First-principles data

baddeleyite-type HfO2, Nb_Hf–V_O, O site, CN = 3 (Hf), d_avg = 2.08 Å, M = 1 μB (q = +2), 0 μB (q = +1); HISS (remark: a lower electronic state was found; such values missed their lab check); PL FWHM (0 K, electron capture, initial charge +2): 0.48 eV
CaAg (space group Cmcm), (101) top surface, current along [10-1], single crystal with fully diffuse surfaces; r²SCAN + a Boltzmann size-effect model (remark: not checked against measurements; its bulk resistivity comes from a calculation that missed its lab check); electrical resistivity at T = 295 K for a square cross-section interconnect line with 5 nm width: 42.9 μΩ·cm; electrical resistivity at T = 295 K for a square cross-section interconnect line with 10 nm width: 26.8 μΩ·cm; electrical resistivity at T = 295 K for a square cross-section interconnect line with 20 nm width: 18.5 μΩ·cm
gaseous SiCl2(OEt), name: dichloro(ethoxo)silicon; ωB97M-V//ωB97X-D3(BJ); cation energy change on optimisation from the neutral molecule's geometry: -1.37 eV; anion relaxation energy (E_relaxed − E_neutral geometry): -1.23 eV
hydroxylated α-Al2O3(0001) (15.3 bridging OH per nm²) with adsorbed BCl2, non-dissociative adsorption, θ = 0.73 nm⁻²; r²SCAN+rVV10; deformation energy of the substrate: 0.91 eV; adsorbate distortion energy: 0.47 eV; interaction energy of adsorbate and substrate frozen in their adsorbed geometries: -3.11 eV; adsorption energy contribution from nonlocal vdW correlation: -0.27 eV; zero-point vibrational energy difference upon adsorption: 0.06 eV; ω_max of the adsorbate (harmonic): 962 cm-1
interstitial oxygen in amorphous indium gallium zinc oxide (In:Ga:Zn = 4:1:1), site where the 0 charge state forms a peroxide anion, one O coordinated to three In at 2.22, 2.30 and 2.30 Å, the other to two In at 2.16 and 2.17 Å; HSE06 (remark: a learned potential made the glass; not checked against measurements, and a related check on crystals missed; the RPA puts such levels lower in energy; one site in one model; includes a lasting rearrangement of the glass); E_c − ε(−2/0): 0.57 eV
a-InGaZnO4 (low density, 4.75 g/cc), O atom (neighbours Zn at 1.96 Å (which has 3 O), In at 2.09 Å (5 O), In at 2.12 Å (5 O); 3.19 Å from the defect) at interstitial H (charge -1; as H on metal; nearest metals Zn at 1.6 Å, Zn at 1.7 Å, Ga at 3.7 Å, In at 3.8 Å and Zn at 3.9 Å); HSE06 ΔSCF on r²SCAN geometries (remark: not checked against measurements; a learned potential made the glass; usually not the lowest form at this charge; includes a lasting rearrangement of the glass; without the cell's charged background, about 0.2 eV higher per unit of positive charge); ΔBE(O 1s) relative to the O mean in the defect-free film: -0.96 eV
atomic Cl adsorbed on bare Co(0001), coverage 1.19 per nm²; r²SCAN+rVV10; deformation energy of the substrate: 0.09 eV; interaction energy of adsorbate and substrate frozen in their adsorbed geometries: -4.09 eV; adsorption energy contribution from nonlocal vdW correlation: -0.18 eV; zero-point vibrational energy difference upon adsorption: 0.03 eV; ω_max of the adsorbate (harmonic): 309 cm-1
Si3Ge:Al (P-4m2, [Al] = 2.5×10²⁰ cm⁻³, 0.694% of Si sites), ordered alloy, periodic array of neutral dopants, site beside 2 Si and 2 Ge, at the undoped r2SCAN lattice, site symmetry mm2, no spin-orbit coupling; LAK on r²SCAN geometries (remark: the same calculation in HSE06 missed its lab check; another form is close in energy, and other methods may prefer it); optical m* for p-type carriers: 0.341 m_0; ω_p (unscreened): 1.01 eV
hexagonal La2O3, Mg_La–V_La, most stable configuration on the diffusion path; r²SCAN (remark: the pair may not be bound; a rival form or path lies close; an unsure charge correction; not checked against measurements); relaxation volume in charge state -4 with the Fermi level at the valence band maximum: 2.5 Å^3; charge-state -4 relaxation volume, Fermi level pinned to the conduction band edge: 1.4 Å^3
an isolated pair of neutral Au and Pb atoms, lowest electronic state found, positive if the Pb end is positive; scalar-relativistic r²SCAN; μ at 0.45 Å separation: -0.38 D; μ at 0.5 Å separation: 0.77 D; μ at 0.6 Å separation: 1.43 D; μ at 0.7 Å separation: 1.54 D; μ at 0.8 Å separation: 1.62 D; μ at 0.9 Å separation: 1.62 D
AuAl2 (space group Fm-3m), cleavage on the (100) plane, fluorite-type structure, cut between atomic planes 1.50 Å apart, with Al outermost on one side and Au on the other; r²SCAN; unrelaxed separation energy at an opening displacement of 1.05 Å: 1.630 J m⁻²; unrelaxed separation energy at an opening displacement of 1.4 Å: 2.216 J m⁻²; unrelaxed separation energy at an opening displacement of 1.9 Å: 2.809 J m⁻²; unrelaxed separation energy at an opening displacement of 2.6 Å: 3.208 J m⁻²; unrelaxed separation energy at an opening displacement of 3.6 Å: 3.396 J m⁻²; ideal work of separation (rigid, fully separated): 3.449 J m⁻²
the reaction NbCl5(g) + 13/4 SiH4(g) → NbSi2(s) + 5/4 SiCl4(g) + 13/2 H2(g); r²SCAN+rVV10//rev-vdW-DF2 (remark: this method missed its lab check, putting depositions too far uphill); electronic contribution to the reaction energy: -2.46 eV; free energy change of the reaction at 200 °C, 1 bar of each gas: -4.18 eV; free energy change of the reaction at 300 °C, 1 bar of each gas: -4.50 eV; free energy change of the reaction at 400 °C, 1 bar of each gas: -4.83 eV
low-density a-SiO2, one Cl2 molecule, static geometry at the minimum-energy site of one simulation cell, centre 3.13 Å from the closest atom of the guest-free glass, closest contact Cl···O = 3.14 Å; r²SCAN+rVV10 (remark: the glass is a bond-switching model); total Bader charge of the molecule: 0.01 e; molecular bond length d: 1.986 Å; displacement of the most displaced atom of the amorphous host: 0.04 Å; glass strain energy: 0.01 eV
F–Au pair (neutral atoms, isolated), lowest-lying state found, central collision (b = 0), energy in the centre-of-mass frame; scalar-relativistic r²SCAN (remark: not checked against measurements); closest-approach distance at 1 eV: 1.501 Å; closest-approach distance at 3 eV: 1.445 Å; closest-approach distance at 10 eV: 1.324 Å; closest-approach distance at 30 eV: 1.159 Å; closest-approach distance at 100 eV: 0.935 Å; closest-approach distance at 300 eV: 0.720 Å
Ge (space group Fd-3m), Bi_Ge at the ISF on the (111) plane, charge state 0, carrier included as in heavily doped material, relative to the bulk site; PBEsol on rescaled r²SCAN geometries (VASP) (remark: not checked against measurements); segregation energy in a hexagonally stacked layer 0.4 Å from the fault centre: -0.077 eV; segregation energy in a hexagonally stacked layer 2.9 Å from the fault centre: -0.053 eV
free-standing (101)-cut membrane of rutile-structured SnO2 (P42/mnm) comprising 6 cationic layers, 1 HF adsorbed on each surface per 27 Å² cell; r²SCAN+rVV10 (remark: not checked against measurements); mean Bader charge of the cations in cation layer 1, counted inward from the surface and averaged over the two faces: 2.56 e; mean Bader charge of the cations in cation layer 2, counted inward from the surface and averaged over the two faces: 2.60 e; mean Bader charge of the cations in cation layer 3, counted inward from the surface and averaged over the two faces: 2.60 e
amorphous WO3 with an OH density of 4.1 nm⁻², as a model of native W oxide, reaction MoCl5 → MoCl4* + Cl*, A = 1.46 nm², P = 10 Pa; transition-state theory on rev-vdW-DF2//r²SCAN+rVV10 (remark: this method missed its lab check on sticking probabilities; one patch of a glass that a learned potential made; the product can fall back, so it assumes a further step that takes 1 s; the saddle may be that of another motion; with estimated vibrations); common logarithm of the net per-site reaction rate in s⁻¹ at 150 °C, competition from other reactions ignored: -3.9; common logarithm of the net per-site reaction rate in s⁻¹ at 250 °C, competition from other reactions ignored: -5.7; common logarithm of the net per-site reaction rate in s⁻¹ at 350 °C, competition from other reactions ignored: -7.0; common logarithm of the net per-site reaction rate in s⁻¹ at 450 °C, competition from other reactions ignored: -7.9
reaction MoF5* + Si* → MoF4* + SiF* on Si-terminated hexagonal MoSi2(10-11); rev-vdW-DF2 (remark: this method missed its lab check; the surface itself rearranges; further bonds break past the saddle); activation energy E_a (reference: reactants adsorbed separately): 0.93 eV
the reaction acac* + NH3* → Hacac* + NH2* on Ir(211), Hacac: acetylacetone (enol), acac: acetylacetonate; optB88-vdW//rev-vdW-DF2 (remark: not checked against measurements); Δ_rE for separately adsorbed species: 0.01 eV
vapor-phase ligand metathesis of TaF5 with SiH2Cl2 giving TaHF4 and SiHCl2F; ωB97X-D3(BJ); length of the reacting Ta–F bond in the first reactant: 1.85 Å; Ta–F Mayer bond order in the first reactant (reacting bond): 1.07; Hirshfeld atomic charge on tantalum in reactant 1: 1.04 e; reacting Si-H bond distance in reactant 2: 1.47 Å; BO_Mayer(Si–H) of the reacting bond in reactant 2: 0.94; Hirshfeld charge at the Si center of the second reactant: 0.35 e
CoSi2(111) (bare, Si-Co-Si termination), C atom (bonded to F and 2 C; one of 2 alike) of intact adsorbed hexafluorobutadiene, surface concentration Γ = 0.91 nm⁻²; RPBE ΔSCF on r²SCAN+rVV10 geometries (remark: its lab check passed, but had no case like this; at best metastable, as a reacted form is lower); C 1s core-level binding energy relative to E_F (calibrated against one experimental peak): 286.07 eV
gaseous AlMe2(O2CH)⁺, doublet, cation of: (formato)dimethylaluminium; ωB97X-D3(BJ); distance from the Al centre to the nearest ligand C atom: 1.924 Å; longest Al–C distance from the central atom to a ligand: 2.201 Å; Al–O distance (center to ligand): 1.861 Å; C–Al–C valence angle: 103 degrees; smallest ∠(C–Al–O): 106 degrees; largest angle subtended at Al by C and O: 133 degrees
amorphous In-Ga-Zn oxide (In:Ga:Zn = 4:2:3), O atom (bonded to 3 In and 1 Zn; 2.97 Å from the defect) at an O vacancy holding one H (charge -1; as H on metal; the missing O was bonded to 1 In, 1 Ga and 2 Zn; nearest metals Zn at 1.6 Å, In at 2.0 Å, In at 2.2 Å, Zn at 2.3 Å and Ga at 3.0 Å); HSE06 on r²SCAN geometries (remark: such values missed their lab check; a learned potential made the glass; it may ionize in a larger cell; metals trap two of the electrons, and in HSE06 such forms are almost never as stable as charge +1); nuclear quadrupole coupling constant C_Q of ¹⁷O: 3.00 MHz
amorphous In-Ga-Zn oxide (In:Ga:Zn = 10:1:1), O atom (bonded to 3 In and 1 Zn; 3.12 Å from the defect) at an O vacancy holding two H (charge 0; as two H on metals; the missing O was bonded to 2 In, 1 Ga and 1 Zn; nearest metals Ga at 2.2 Å, Zn at 2.2 Å, In at 2.2 Å, In at 2.3 Å and In at 3.6 Å); LAK on r²SCAN geometries (remark: such values missed their lab check; a learned potential made the glass); nuclear quadrupole coupling constant C_Q of ¹⁷O: -1.18 MHz